Simulation summary

K3MgPu2O9 [P-3m1]
functional: r²SCAN
magnetization: 0.055 T

Dy₃SbO₃ [No. 12]
functional: r²SCAN
rigidity modulus: 49.7 GPa
modulus of elasticity in tension: 130 GPa
Poisson coefficient: 0.30
density: 8.47 g/cc
bulk modulus B: 109 GPa
universal anisotropy index (5G_V/G_R + K_V/K_R − 6): 0.12

LaPd₂Sn₃ [No. 57]
functional: r²SCAN
average Bader charge of La: 1.54 e
average Bader charge of Pd: -0.90 e
average Bader charge of Sn: 0.09 e

Mg(HSO4)2·H2O [P21/c]
functional: r2SCAN+rVV10
m_e*: 0.54 mₑ

Cu4TiS4 [I-42m]
functional: r2SCAN shifted to the HSE06 gap
real part of the refractive index at 589 nm with the electric field perpendicular to c: 3.29
n (E ∥ c, λ = 589 nm): 3.31

K₇SrGd₂B₁₅O₃₀ [No. 155]
functional: r²SCAN
convex hull distance ΔE_hull: 5 meV atom⁻¹
cohesion energy: 6.25 eV atom⁻¹
density: 2.82 g/cc

Mg4ZrPt15 [P4/mmm]
functional: r²SCAN
average Bader charge of Mg: 1.66 e
average Bader charge of Zr: 1.95 e
average Bader charge of Pt: -0.57 e

La₂RhPt₃Si₄ [No. 115]
functional: r²SCAN
magnetic moment: 0.04 Bohr magnetons per atom

La3Ru [Cmcm]
functional: r²SCAN
ΔH_f: -0.21 eV atom⁻¹

Sc3Ir2Ga4 [C2/m]
functional: r²SCAN
imaginary part of the interband dielectric function at 0.5 eV: 55
imaginary part of the interband dielectric function at 0.75 eV: 30
imaginary part of the interband dielectric function at 1 eV: 18
imaginary part of the interband dielectric function at 1.25 eV: 16
imaginary part of the interband dielectric function at 1.5 eV: 19
imaginary part of the interband dielectric function at 2 eV: 19

Ba3SrPtBi2 [Immm]
functional: r2SCAN+rVV10
convex hull distance ΔE_hull: 103 meV atom⁻¹
cohesion energy: 3.82 eV atom⁻¹
density: 6.29 g/cc
E_form (SOC): -0.950 eV atom⁻¹

Ra₃PuSe₇ [No. 44]
functional: r2SCAN+rVV10
Pu spin moment magnitude (with SOC): 4.04 μ_B

K₂Th₂PuTe₆ [No. 12]
functional: r2SCAN+rVV10
g(E_F): 0.48 per eV per atom

ScAgGa [No. 187]
functional: r²SCAN
ΔH_f: -0.47 eV atom⁻¹

La₄N₂Te₂S [No. 12]
functional: r2SCAN+rVV10 shifted to the HSE06 gap
real part of the refractive index for E ∥ b at 589 nm: 2.59
refractive index at 589 nm at 9° to the c axis: 2.96
refractive index at 589 nm for light polarized almost perpendicular to the bc plane: 3.16

Mg₂Ru₂As [No. 127]
functional: r²SCAN
reflectance at a wavelength of 450 nm: 43 %
reflectance at a wavelength of 550 nm: 48 %
reflectance at a wavelength of 633 nm: 54 %
reflectance at a wavelength of 650 nm: 55 %

zinc dichromate [No. 4]
functional: r2SCAN shifted to the HSE06 gap
direct absorption edge (α = 1 μm⁻¹): 3.92 eV
computed absorption edge offset above E_g: 0.02 eV
direct absorption edge (α = 10 μm⁻¹): 4.04 eV
α_dir(589 nm): 0.00 per μm
theoretical maximum power conversion efficiency of a 0.5 μm thick solar cell from direct absorption: 0.1 %

CsMnICl₂ [No. 166]
functional: r2SCAN+U+rVV10
cesium 5p occupation number per atom: 6.0
centroid of the occupied Cs 5p PDOS (E_VBM = 0): -7.68 eV
manganese 3d occupation number per atom: 5.2
centroid of the occupied Mn 3d PDOS (E_VBM = 0): -3.61 eV
iodine 5p occupation number per atom: 5.6
centroid of the occupied I 5p PDOS (E_VBM = 0): -1.60 eV

Ba₂Sr₃Ag₂ [No. 12]
functional: r²SCAN
site-resolved magnetic moment (Ba): 0.04 μ_B

Sr₂Y₄Sb₃N₂ [No. 139]
functional: r2SCAN+rVV10
ħω_p: 1.74 eV
√⟨v_F²⟩: 3.51 ×10⁵ m/s
ρ_0 × λ: 59.5 ×10⁻¹⁶ Ω m²
ω_p,min: 0.25 eV
highest plasma frequency ω_p in any direction: 2.13 eV
ρ × λ (best axis): 40.0 ×10⁻¹⁶ Ω m²

TlIn₂NpBr₆ [No. 146]
functional: r2SCAN+rVV10
closest Np–Br contact distance: 2.88 Å
closest In–Br contact distance: 3.13 Å
closest Tl–Br contact distance: 3.21 Å

RbMgScTe₃ [No. 11]
functional: r2SCAN+rVV10
average QTAIM atomic volume of Rb: 29.6 Å³
average QTAIM atomic volume of Mg: 6.9 Å³
average QTAIM atomic volume of Sc: 12.2 Å³
average QTAIM atomic volume of Te: 50.9 Å³

La₇Sb [No. 225]
functional: r²SCAN
color coordinate L*: 88
a* coordinate in CIELAB color space: -4
yellowness (b*): 7
chroma in the CIE L*a*b* colour space: 8

Zn(VO)₂(PO₄)₂ [No. 43]
functional: r2SCAN+U
zinc 3d occupation number per atom: 10
centroid of the occupied Zn 3d PDOS (E_VBM = 0): -5.77 eV
vanadium 3d occupation number per atom: 2.9
centroid of the occupied V 3d PDOS (E_VBM = 0): -3.20 eV
phosphorus 3p occupation number per atom: 1.0
centroid of the occupied P 3p PDOS (E_VBM = 0): -6.23 eV